According to WC, an isolated sheet of chromium sulfur bromide has an EA of 5.4 eV. According to PBE, an isolated sheet of MnCdCl₄ (in-plane uniaxial ε = +2%, ⊥ shortest lattice translation, other dimensions kept constant) has an EA of 4.3 eV.